At the DFT-r2SCAN level, a Zn atom (neighbours O at 1.92, 1.96 and 1.99 Å; H at 2.11 Å; nearest metal In at 2.79 Å; 2.11 Å from the defect) at an O vacancy holding one H (charge 0; as H on metal; the missing O was bonded to 1 In and 3 Zn; nearest metals In at 1.6 Å, Zn at 2.2 Å, Zn at 2.3 Å, Zn at 3.0 Å and In at 3.2 Å) in amorphous form of InGaZnO$_4$ (remark: a learned potential made the glass; it may ionize in a larger cell; this form is never the stable one in HSE06) shows a net s spin on the atom (in its PAW sphere) of 0.029 electrons, a net p spin on the atom (in its PAW sphere) of 0.030 electrons and a net d spin on the atom (in its PAW sphere) of 0.013 electrons.
According to HSE06 on r2SCAN geometries, a Ga atom (neighbours O at 1.87, 1.92 and 1.94 Å; nearest metal Ga at 2.88 Å; 1.91 Å from the defect) with the most spin in its sphere at an O vacancy (charge +1; the missing O was bonded to 2 Ga; nearest metals Ga at 1.7 Å, Ga at 1.9 Å, Ga at 3.0 Å, Ga at 3.5 Å and Ga at 3.6 Å) in amorphous form of Ga$_2$O$_3$ (remark: a learned potential made the glass; this form is never the stable one in HSE06) has a net s spin on the atom (in its PAW sphere) of 0.156 electrons, a net p spin on the atom (in its PAW sphere) of 0.122 electrons and a net d spin on the atom (in its PAW sphere) of 0.004 electrons.
At the HSE06 on r2SCAN geometries level, an O atom (neighbours Ga at 1.83 Å (which has 4 O), Zn at 2.00 Å (4 O), Zn at 2.04 Å (4 O), Ga at 2.21 Å (4 O); 3.37 Å from the defect) at an O vacancy (charge +1; the missing O was bonded to 2 Ga and 1 Zn; nearest metals Ga at 1.8 Å, Zn at 2.0 Å, Ga at 2.7 Å, Ga at 3.5 Å and Ga at 3.6 Å) in amorphous gallium-zinc oxide (1:1 Ga:Zn) (remark: a learned potential made the glass; this form is never the stable one in HSE06) shows a net s spin on the atom (in its PAW sphere) of 0.005 electrons and a net p spin on the atom (in its PAW sphere) of 0.037 electrons.
At the HSE06 on r2SCAN geometries level, an In atom (neighbours O at 2.08, 2.11, 2.12, 2.16 and 2.18 Å; nearest metal In at 3.09 Å; 2.73 Å from the defect) at interstitial H (charge 0; as H on metal; nearest metals Zn at 1.7 Å, In at 2.7 Å, In at 2.7 Å, In at 2.8 Å and In at 3.0 Å) in amorphous In-Ga-Zn oxide (In:Ga:Zn = 4:1:1) (remark: a learned potential made the glass; this form is never the stable one in HSE06) shows a net s spin on the atom (in its PAW sphere) of -0.002 electrons, a net p spin on the atom (in its PAW sphere) of -0.002 electrons and a net d spin on the atom (in its PAW sphere) of 0.000 electrons.